Simulation summary

Calculations on tetragonal NaMgAs (P4/nmm, #129) with diffusion Monte Carlo on cohesion (with LDA's fixed nodes) yield a cohesive energy E_coh from diffusion quantum Monte Carlo of 2.61 eV atom⁻¹.
With PBEsol+DMFT at 600 K, paramagnetic, we obtain for pyrochlore Er2V2O7 (remark: 4f moments left out; 4f levels left out) a largest instantaneous local magnetic moment along one axis from DMFT of 1.52 μB, a max. long-lived local moment m_z (DMFT, PM phase) of 0.99 μB and an E_g (DMFT, paramagnetic) of 0.7 eV.
Calculations on Na8As2Te (Immm) with diffusion Monte Carlo on cohesion (with LDA's fixed nodes) yield a cohesive energy E_coh from diffusion quantum Monte Carlo of 2.23 eV atom⁻¹.
With hybrid DFT (HSE06), we obtain for rhombohedral Pb2HfZrO6 (R3, #146) a calculated lowest direct bandgap of 4.10 eV.
With DFT (r2SCAN), we obtain for orthorhombic Sr3RhSn3 (Imm2, #44) a calculated density of 5.35 g/cm3, an E_compound − E_competing phases of 73 meV per atom, a cohesive energy of the solid of 3.63 eV atom⁻¹ and a density of states at the Fermi level of 0.61 per eV per atom.
Calculations on a (11-1)-oriented surface of kolbeckite (ScPO4·2H2O) with r2SCAN+rVV10 yield a surface energy γ of 0.6 J/m^2.
Calculations on CsInH4 (I41/amd) with DFT (r2SCAN) (remark: the crystal is unstable) yield a decomposition energy per H2 released of -0.14 eV per molecule.
With DFT (r2SCAN), we obtain for L12 Mn3Ir (Pm-3m, #221) a net magnetic moment μ of 0.9 μ_B/atom.
Calculations on Ba3Y2Cu2PtO10 (C2/m) with hybrid DFT (HSE06) yield a HSE06 Young's modulus of 143 GPa, a modulus of rigidity (G) of 55.3 GPa and a bulk modulus K at the HSE06 level of 115 GPa.
Calculations on orthorhombic TiSe5 (Cmcm, #63) with DFT (r2SCAN) yield a net magnetic moment μ of 0.0 μ_B/atom.
With DFT (r2SCAN), we obtain for tetragonal CaCu2O4 (I41/a, #88) an E_f of -1.5 eV atom⁻¹.
Calculations on monoclinic Mn6N (C2/m, #12) with DFT (r2SCAN) yield a largest site-resolved magnetic moment of 3.29 μB, a magnetization of 0.00 T, an absolute value of the spin polarization at E_F of 0.00 % and an energy advantage of parallel spin alignment over the best alternative arrangement of -206 meV per magnetic atom.
With HSEsol, we obtain for trigonal BaTa2O6 (P-31m, #162) a volume per atom of 15 Å^3/atom.
Calculations on orthorhombic Dy3CoO6 (Cmc21, #36) with PBEsol+DMFT at 600 K, paramagnetic (remark: 4f moments left out; 4f levels left out) yield a largest instantaneous local magnetic moment along one axis from DMFT of 3.69 μB, a max. long-lived local moment m_z (DMFT, PM phase) of 3.65 μB and an E_g (DMFT, paramagnetic) of 2.5 eV.
With HSE06+D3, we obtain for orthorhombic Cd4ZnSe5 (Cmc21, #36) an E_f of -0.7 eV atom⁻¹.
Calculations on tetragonal AgCuZnGeTe4(110) (I-4, #82) with r2SCAN+rVV10 yield a surface energy γ of 0.5 J/m^2.